Relaxed structures from a DFT study of a vacancy of Pt beside an adatom of H in free-standing monolayer 1T-PtSe2

They can include metastable forms and reference structures, such as a clean host or a free molecule. Learned potentials proposed many of the starting structures, and made any amorphous part.

A slab (HPt24Se50, charge +2, net moment 1 μB), relaxed in rev-vdW-DF2:
75
Lattice="18.5935 0 0 -9.2967 16.1024 0 0 0 19" pbc="T T F"
Se 2.215 1.279 7.166
Se 5.577 1.043 7.573
Se 3.692 4.308 7.572
Se -0.114 4.369 7.561
Se -5.57 13.819 7.562
Se 9.343 1.048 7.703
Se 7.431 4.29 7.657
Se 11.161 4.268 7.701
Se 14.823 4.344 7.708
Se 9.277 7.532 7.701
Se 13.004 7.508 7.682
Se -1.866 7.562 7.68
Se 1.864 7.556 7.654
Se 5.579 7.567 7.703
Se -3.681 10.706 7.68
Se 11.173 10.665 7.708
Se 0.048 10.763 7.711
Se -1.821 13.939 7.655
Se 3.781 10.813 7.765
Se 1.958 13.97 7.765
Se 13.193 1.057 7.853
Se 7.512 10.897 7.853
Se 5.722 14.038 7.973
Se 17.034 1.038 8.159
Se 9.416 14.232 8.159
Pt 1.785 3.158 8.744
Pt -5.67 16.069 8.744
Pt 5.531 3.194 8.903
Pt 9.28 3.209 9.01
Pt -1.923 3.36 9.035
Pt 3.7 6.425 8.959
Pt 7.419 6.433 9.01
Pt 11.143 6.433 9.011
Pt -3.728 6.485 9.022
Pt -0.005 6.47 8.964
Pt -5.544 9.631 9.023
Pt -1.822 9.683 9.028
Pt 1.903 9.682 9.028
Pt -7.349 12.757 9.036
Pt -3.696 12.864 8.964
Pt 0.039 12.909 9.028
Pt -1.883 16.095 8.959
Pt 11.204 0.021 9.077
Pt 13.016 3.252 9.084
Pt 9.325 9.646 9.084
Pt 5.62 9.692 9.076
Pt 3.782 12.919 9.159
Pt 14.979 0.05 9.351
Pt 7.533 12.947 9.351
Se -0.089 1.911 9.934
Se -7.686 15.07 9.934
Se 3.604 2.081 10.123
Se 1.815 5.251 10.214
Se -3.842 15.049 10.215
Se 7.37 2.141 10.277
Se 5.539 5.312 10.277
Se 9.272 5.353 10.329
Se -1.854 5.461 10.346
Se 0.044 8.588 10.339
Se 3.747 8.552 10.327
Se -5.494 11.766 10.346
Se -1.837 11.847 10.339
Se -0.017 15.072 10.327
Se 11.135 2.177 10.384
Se 12.997 5.411 10.362
Se -3.682 8.609 10.359
Se 7.453 8.555 10.385
Se 11.185 8.55 10.362
Se 1.879 11.82 10.387
Se 14.881 2.31 10.51
Se 9.441 11.732 10.511
Se 5.625 11.779 10.483
Se 3.717 15.084 10.483
Se 7.305 14.952 10.913
H 6.284 14.363 11.834

A slab (HPt24Se50, charge +1), relaxed in r2SCAN+rVV10:
75
Lattice="18.4222 0 0 -9.2111 15.9541 0 0 0 19" pbc="T T F"
Se 2.176 1.256 7.186
Se 5.528 1.022 7.614
Se -0.104 4.332 7.597
Se 3.649 4.276 7.614
Se -5.511 13.698 7.597
Se 9.256 1.047 7.728
Se 11.059 4.232 7.736
Se 7.367 4.253 7.689
Se 14.681 4.306 7.737
Se 12.882 7.437 7.712
Se -1.853 7.489 7.703
Se 1.854 7.483 7.687
Se 5.535 7.492 7.728
Se 9.194 7.461 7.736
Se -3.652 10.604 7.703
Se 11.07 10.561 7.737
Se 0.041 10.659 7.722
Se -1.804 13.818 7.686
Se 3.746 10.708 7.783
Se 1.935 13.844 7.783
Se 13.073 1.052 7.876
Se 7.448 10.796 7.876
Se 5.676 13.913 7.987
Se 16.888 1.036 8.175
Se 9.341 14.106 8.174
Pt 1.772 3.135 8.777
Pt -5.611 15.921 8.777
Pt 5.482 3.165 8.928
Pt 9.194 3.182 9.041
Pt -3.694 6.426 9.05
Pt -0.002 6.414 8.991
Pt 3.67 6.363 8.992
Pt 7.353 6.371 9.041
Pt 11.042 6.375 9.044
Pt -5.493 9.542 9.05
Pt -1.807 9.593 9.046
Pt 1.881 9.594 9.044
Pt -3.658 12.745 8.991
Pt 0.038 12.786 9.044
Pt -1.866 15.951 8.992
Pt 11.095 0.02 9.096
Pt 12.896 3.222 9.112
Pt -1.904 3.331 9.056
Pt 5.565 9.598 9.096
Pt 9.238 9.557 9.112
Pt -7.278 12.639 9.056
Pt 3.747 12.799 9.165
Pt 14.843 0.052 9.364
Pt 7.466 12.828 9.364
Se -0.09 1.89 9.937
Se -7.619 14.931 9.937
Se 3.569 2.061 10.133
Se 7.301 2.121 10.303
Se 1.8 5.226 10.26
Se 5.488 5.262 10.303
Se -3.785 14.899 10.26
Se 11.031 2.151 10.409
Se 9.189 5.305 10.364
Se -1.834 5.414 10.367
Se 12.88 5.361 10.391
Se -3.645 8.531 10.383
Se 0.043 8.517 10.356
Se 3.707 8.493 10.362
Se 7.378 8.477 10.409
Se 11.083 8.474 10.391
Se -5.439 11.659 10.367
Se -1.813 11.732 10.356
Se 1.865 11.712 10.398
Se -0.002 14.918 10.361
Se 14.748 2.285 10.527
Se 9.353 11.629 10.527
Se 5.571 11.671 10.492
Se 3.682 14.942 10.492
Se 7.24 14.816 10.915
H 6.223 14.23 11.814

A slab (HPt24Se50, charge +1), relaxed in rev-vdW-DF2:
75
Lattice="18.5935 0 0 -9.2967 16.1024 0 0 0 19" pbc="T T F"
Se 5.527 1.082 7.606
Se 9.291 1.07 7.591
Se 13.058 1.055 7.616
Se 16.658 1.079 7.551
Se 0.039 4.242 7.602
Se 3.701 4.245 7.606
Se 7.435 4.293 7.589
Se 11.172 4.29 7.591
Se 14.902 4.273 7.606
Se -1.841 7.496 7.607
Se 1.859 7.505 7.585
Se 5.572 7.511 7.591
Se 9.301 7.53 7.591
Se 13.035 7.526 7.605
Se -0.005 10.732 7.591
Se 3.709 10.739 7.599
Se -3.726 10.76 7.607
Se 7.442 10.781 7.616
Se 11.151 10.769 7.606
Se 1.858 13.945 7.599
Se 9.264 13.885 7.55
Se -5.604 14.015 7.602
Se -1.868 13.96 7.585
Se 5.571 13.952 7.637
Se 0.328 0.19 8.555
Pt 7.424 0.005 8.918
Pt 11.155 0.002 8.913
Pt -1.835 3.185 8.931
Pt 5.581 3.222 8.935
Pt 9.302 3.223 8.912
Pt 13.027 3.216 8.925
Pt -3.706 6.429 8.928
Pt 0.019 6.415 8.929
Pt 3.716 6.427 8.918
Pt 7.442 6.444 8.912
Pt 11.164 6.446 8.914
Pt -5.582 9.679 8.928
Pt -1.867 9.657 8.912
Pt 1.853 9.652 8.916
Pt 5.579 9.659 8.913
Pt 9.298 9.674 8.925
Pt -7.456 12.921 8.931
Pt -3.732 12.911 8.929
Pt -0.012 12.881 8.916
Pt 3.705 12.874 8.944
Pt 3.734 0.016 8.999
Pt 1.881 3.226 8.999
Pt 7.422 12.886 8.985
Pt 5.574 16.087 8.985
Se 11.157 2.149 10.241
Se 7.446 2.153 10.247
Se 5.588 5.372 10.247
Se 9.303 5.371 10.232
Se 13.018 5.364 10.241
Se -3.723 8.585 10.245
Se -0.006 8.581 10.242
Se 3.72 8.584 10.239
Se 7.439 8.588 10.241
Se 11.154 8.592 10.241
Se -1.869 11.807 10.243
Se -0.003 15.032 10.239
Se 0.047 2.192 10.283
Se 3.731 2.154 10.292
Se 14.881 2.154 10.28
Se -1.841 5.332 10.252
Se 1.875 5.379 10.251
Se -5.6 11.842 10.252
Se 1.839 11.796 10.252
Se 5.563 11.782 10.27
Se 9.306 11.811 10.28
Se -7.375 15.048 10.283
Se -3.701 15.036 10.251
Se 3.689 15.029 10.27
Se 7.294 14.946 10.457
H 6.32 14.384 11.45

A slab (HPt24Se50, net moment 1 μB), relaxed in r2SCAN+rVV10:
75
Lattice="18.4222 0 0 -9.2111 15.9541 0 0 0 19" pbc="T T F"
Se 9.211 1.072 7.642
Se 16.438 1.087 7.571
Se 0.022 4.205 7.634
Se 3.68 4.207 7.645
Se 14.745 4.241 7.648
Se 7.376 4.257 7.645
Se 11.063 4.258 7.649
Se -1.836 7.423 7.641
Se 1.84 7.433 7.622
Se 5.525 7.439 7.636
Se 9.216 7.462 7.646
Se -0.006 10.632 7.636
Se 3.676 10.639 7.644
Se -3.697 10.655 7.649
Se 9.168 13.755 7.598
Se 5.503 1.061 7.678
Se 12.931 1.056 7.663
Se 12.905 7.459 7.657
Se 7.372 10.679 7.666
Se 11.048 10.669 7.657
Se -1.846 13.834 7.652
Se 1.84 13.82 7.654
Se 5.511 13.826 7.688
Se -5.533 13.896 7.679
Se 0.208 0.142 8.656
Pt 3.704 0.036 9.03
Pt 7.373 0.001 8.982
Pt 11.05 0.001 8.968
Pt 1.86 3.216 9.03
Pt 5.533 3.192 8.983
Pt 9.215 3.196 8.972
Pt 12.9 3.191 8.977
Pt 16.589 3.165 8.964
Pt -3.678 6.375 8.973
Pt 0.012 6.357 8.96
Pt 3.68 6.366 8.957
Pt 7.372 6.387 8.964
Pt 11.058 6.391 8.971
Pt -5.532 9.595 8.979
Pt -1.85 9.565 8.953
Pt 1.835 9.559 8.956
Pt 5.526 9.568 8.958
Pt 9.212 9.589 8.976
Pt -7.384 12.808 8.976
Pt -3.689 12.788 8.985
Pt -0.009 12.758 8.97
Pt 3.668 12.752 8.992
Pt 7.348 12.765 9.027
Pt 5.504 15.943 9.03
Se 3.684 2.14 10.311
Se 7.377 2.132 10.301
Se 11.054 2.126 10.296
Se 14.74 2.138 10.32
Se 0.044 2.199 10.318
Se -1.826 5.289 10.286
Se 1.85 5.33 10.284
Se 5.53 5.328 10.292
Se 9.212 5.327 10.291
Se 12.896 5.32 10.294
Se -3.686 8.512 10.29
Se -0.005 8.497 10.279
Se 3.681 8.502 10.28
Se 7.366 8.513 10.29
Se 11.049 8.521 10.295
Se -5.547 11.74 10.296
Se -1.844 11.683 10.289
Se 1.823 11.677 10.298
Se 5.502 11.666 10.318
Se 9.217 11.709 10.321
Se -7.312 14.933 10.308
Se 0.009 14.884 10.298
Se 3.644 14.88 10.325
Se -3.564 14.84 10.38
Se 7.204 14.799 10.505
H 6.195 14.212 11.429

A slab (HPt24Se50, net moment 1 μB), relaxed in rev-vdW-DF2:
75
Lattice="18.5935 0 0 -9.2967 16.1024 0 0 0 19" pbc="T T F"
Se 9.296 1.082 7.633
Se 16.603 1.091 7.568
Se 0.044 4.237 7.64
Se 7.448 4.302 7.637
Se 11.171 4.297 7.638
Se 14.893 4.276 7.64
Se -1.847 7.492 7.632
Se 1.865 7.503 7.623
Se 5.582 7.512 7.633
Se 9.305 7.529 7.637
Se 13.031 7.526 7.647
Se -0.005 10.734 7.62
Se 3.711 10.738 7.64
Se -3.733 10.76 7.632
Se 11.148 10.763 7.64
Se 9.244 13.84 7.569
Se -5.605 14.028 7.642
Se -1.867 13.969 7.625
Se 1.857 13.95 7.64
Se 5.548 1.091 7.654
Se 13.05 1.063 7.656
Se 3.718 4.26 7.652
Se 7.443 10.773 7.656
Se 5.562 13.948 7.681
Se 0.187 0.112 8.651
Pt -1.87 9.657 8.936
Pt 3.746 0.037 9.028
Pt 7.434 0.008 8.963
Pt 11.152 0.002 8.958
Pt -1.839 3.19 8.96
Pt 1.901 3.23 9.029
Pt 5.59 3.229 8.981
Pt 9.306 3.227 8.962
Pt 13.027 3.219 8.968
Pt -3.704 6.431 8.965
Pt 0.021 6.413 8.957
Pt 3.721 6.434 8.962
Pt 7.446 6.449 8.961
Pt 11.167 6.45 8.962
Pt -5.581 9.683 8.965
Pt 1.85 9.652 8.95
Pt 5.576 9.659 8.957
Pt 9.299 9.676 8.967
Pt -7.456 12.92 8.959
Pt -3.734 12.918 8.958
Pt -0.014 12.881 8.951
Pt 3.699 12.872 8.987
Pt 7.413 12.874 9.022
Pt 5.557 16.089 9.023
Se 11.16 2.147 10.288
Se 0.056 2.204 10.313
Se 3.733 2.159 10.315
Se 7.452 2.153 10.294
Se 14.883 2.156 10.315
Se -1.834 5.333 10.281
Se 1.874 5.413 10.309
Se 5.589 5.381 10.294
Se 9.306 5.375 10.284
Se 13.023 5.367 10.286
Se -3.717 8.591 10.278
Se -0.014 8.585 10.269
Se 3.713 8.59 10.283
Se 7.438 8.595 10.288
Se 11.157 8.599 10.286
Se -1.87 11.8 10.27
Se 1.83 11.793 10.289
Se 5.547 11.778 10.32
Se 9.307 11.814 10.314
Se -5.597 11.852 10.28
Se -3.664 15.017 10.315
Se -0.001 15.025 10.285
Se 3.675 15.02 10.321
Se -7.366 15.057 10.308
Se 7.269 14.933 10.497
H 6.245 14.341 11.432

A slab (HPt24Se50, charge -1), relaxed in rev-vdW-DF2:
75
Lattice="18.5935 0 0 -9.2967 16.1024 0 0 0 19" pbc="T T F"
Se 16.401 1.17 7.456
Se 0.067 4.318 7.725
Se 13.005 1.045 7.759
Se 9.259 1.073 7.8
Se 3.764 4.336 7.809
Se 7.435 4.286 7.824
Se 11.16 4.28 7.807
Se 14.922 4.261 7.78
Se -1.858 7.508 7.806
Se 1.883 7.54 7.79
Se 5.615 7.532 7.804
Se 9.325 7.514 7.834
Se 13.04 7.482 7.829
Se -0.014 10.74 7.804
Se 3.727 10.734 7.803
Se 7.472 10.755 7.847
Se 9.352 13.801 7.833
Se 5.582 13.909 7.782
Se -1.919 13.963 7.839
Se 1.834 13.953 7.794
Se 5.439 1.075 7.88
Se -3.741 10.747 7.871
Se 11.168 10.736 7.878
Se -5.659 13.987 7.964
Se 1.499 0.983 8.244
Pt -1.785 3.118 8.974
Pt 5.556 16.083 9.049
Pt 9.296 3.21 9.14
Pt 13.043 3.195 9.086
Pt 1.915 3.311 9.128
Pt -3.68 6.389 9.133
Pt 0.024 6.441 9.096
Pt 7.455 6.442 9.143
Pt 3.745 6.48 9.13
Pt -1.861 9.655 9.143
Pt 1.858 9.673 9.127
Pt 5.592 9.672 9.138
Pt -0.026 12.887 9.13
Pt 3.708 12.88 9.117
Pt 1.839 16.1 9.109
Pt 7.374 0.003 9.154
Pt 5.57 3.237 9.172
Pt 11.177 6.419 9.152
Pt -5.561 9.63 9.19
Pt 9.308 9.652 9.179
Pt -3.753 12.89 9.209
Pt 7.438 12.871 9.17
Pt 3.583 0.01 9.329
Pt 11.156 12.848 9.288
Se 0.125 1.857 10.086
Se 11.179 2.137 10.429
Se 14.944 2.114 10.356
Se -1.775 5.256 10.408
Se 13.052 5.32 10.444
Se 0.006 8.578 10.448
Se 1.841 11.82 10.449
Se 3.711 15.026 10.438
Se 7.432 15.05 10.406
Se 7.43 2.146 10.474
Se 3.705 2.229 10.543
Se 1.881 5.431 10.455
Se 5.59 5.398 10.474
Se 9.307 5.354 10.472
Se -3.675 8.54 10.496
Se 3.718 8.616 10.463
Se 7.432 8.582 10.478
Se 11.17 8.554 10.492
Se -1.86 11.802 10.477
Se 5.546 11.811 10.477
Se 9.265 11.782 10.532
Se -0.034 15.033 10.454
Se -3.768 15.053 10.508
Se -5.554 11.756 10.567
Se -7.189 14.789 10.858
H 6.546 14.626 11.544

A slab (HPt24Se50, charge -2, net moment 1 μB), relaxed in rev-vdW-DF2:
75
Lattice="18.5935 0 0 -9.2967 16.1024 0 0 0 19" pbc="T T F"
Se 2.049 1.184 7.631
Se 16.515 1.174 7.56
Se 9.274 13.716 7.557
Se 5.575 1.086 7.733
Se 9.306 1.085 7.73
Se 13.025 1.069 7.727
Se 0.014 4.26 7.743
Se 3.728 4.286 7.733
Se 7.444 4.298 7.743
Se 11.166 4.297 7.744
Se 14.887 4.279 7.732
Se -1.869 7.499 7.739
Se 1.862 7.501 7.736
Se 5.592 7.517 7.727
Se 9.304 7.521 7.742
Se 13.012 7.512 7.734
Se -3.736 10.734 7.738
Se -0.01 10.73 7.717
Se 3.716 10.724 7.729
Se 7.438 10.747 7.724
Se 11.15 10.753 7.729
Se 5.556 13.944 7.7
Se -5.6 13.986 7.741
Se -1.869 13.966 7.736
Se 1.848 13.96 7.731
Pt 16.763 3.161 9.045
Pt 3.708 12.876 9.046
Pt 7.424 12.878 9.023
Pt 11.119 12.937 9.041
Pt 5.567 16.094 9.025
Pt 3.716 0.011 9.073
Pt 7.442 0.002 9.061
Pt 1.868 3.214 9.074
Pt 5.578 3.221 9.066
Pt 9.302 3.222 9.066
Pt 13.028 3.211 9.057
Pt -3.714 6.431 9.068
Pt 0 6.419 9.055
Pt 3.723 6.445 9.06
Pt 7.442 6.445 9.064
Pt 11.161 6.444 9.069
Pt -5.584 9.671 9.066
Pt -1.867 9.658 9.051
Pt 1.851 9.654 9.05
Pt 5.576 9.662 9.057
Pt 9.295 9.678 9.054
Pt -3.738 12.893 9.054
Pt -0.011 12.879 9.051
Pt 1.859 16.101 9.06
Se 7.49 15.06 10.293
Se 3.72 2.148 10.387
Se 7.443 2.141 10.385
Se 11.163 2.139 10.386
Se 14.893 2.118 10.364
Se 0.027 2.258 10.441
Se -1.842 5.333 10.386
Se 1.858 5.378 10.399
Se 5.576 5.377 10.384
Se 9.298 5.369 10.397
Se 13.025 5.359 10.384
Se -3.707 8.595 10.406
Se -0.006 8.58 10.372
Se 3.702 8.605 10.401
Se 7.433 8.599 10.383
Se 11.153 8.601 10.382
Se -5.601 11.841 10.384
Se -1.871 11.807 10.372
Se 1.848 11.802 10.375
Se 5.565 11.822 10.387
Se 9.281 11.839 10.361
Se -7.331 14.998 10.436
Se -3.712 15.022 10.399
Se 0.005 15.006 10.403
Se 3.724 15.01 10.389
H 6.651 14.576 11.443
